Compound; Symmetry; Theory; Result
Rb2SrCd2S4; C2/m; r2SCAN + SOC; "VB spin splitting 0.00 meV; spin-splitting coefficient α_VB 0.00 eV Å; conduction-band spin splitting Δ_c 0.00 meV; k-linear conduction-band spin-splitting coefficient 0.00 eV Å"
Pd5Al2; Pnma; r²SCAN; "Fermi-level DOS projected onto Pd 4d orbitals (per eV per Pd atom) 0.19; Fermi-level DOS projected onto Al 3p orbitals (per eV per Al atom) 0.23"
Ni9CuGa2; P4/mmm; r²SCAN; "elastic modulus c11 267 GPa; elastic modulus c12 172 GPa; elastic modulus c13 171 GPa; elastic modulus c33 270 GPa; elastic modulus c44 126 GPa; elastic modulus c66 128 GPa"
Ba4GeBi; C2/c; r²SCAN; "Ba–Ge nearest-neighbor distance 3.39 Å; Ba–Bi nearest-neighbor distance 3.65 Å"